First-principles data

Formula & System & Method & Remark & Result \\
\hline
an O vacancy with added N near the interface of amorphous Al2O3 on amorphous InGa3Zn2O8 & 1.2 Å into the amorphous Al2O3 from interface 1 & HSE & one site in one model; a nearby site is lower; a lower state of another sort isn't counted; includes a wider rearrangement of the stack; a lower structure may be missing; the passivant doesn't stay bonded at the defect; an unsure charge correction; not checked against measurements & N binding energy with E$_F$ at midgap of a-InGa$_3$Zn$_2$O$_8$ (free-atom reference, positive = bound) 2.48 eV \\
oxygen vacancy with incorporated nitrogen near the interface between amorphous Al$_2$O$_3$ and the amorphous InGaZnO$_4$ beneath it & 5.1 Å into the amorphous Al2O3 from interface 2 & r²SCAN & one site in one model; includes a wider rearrangement of the stack; a lower structure may be missing; the defect moves or rebonds away from this site; an unsure charge correction; not checked against measurements & energy required to remove the N atom to a free atom, with the Fermi level at the VBM of amorphous InGaZnO$_4$ 4.97 eV \\
oxygen vacancy with incorporated nitrogen near the interface between amorphous SiO$_2$ and the amorphous InGaZnO$_4$ beneath it & 6.3 Å into the amorphous InGaZnO4 from interface 2 & HISS & one site in one model; an unsure charge correction; a lower structure may be missing; not checked against measurements & energy required to remove the N atom to a free atom, with the Fermi level at the CBM of amorphous InGaZnO$_4$ 4.27 eV \\
oxygen vacancy with incorporated nitrogen near the interface between amorphous Al$_2$O$_3$ and the amorphous In$_3$GaZn$_2$O$_8$ beneath it & 6.7 Å into the amorphous In3GaZn2O8 from interface 2 & HISS & one site in one model; the defect moves or rebonds away from this site; a lower structure may be missing; includes a wider rearrangement of the stack; an unsure charge correction; its depth differs with its charge; not checked against measurements & energy required to remove the N atom to a free atom, with the Fermi level at the VBM of amorphous In$_3$GaZn$_2$O$_8$ 6.22 eV \\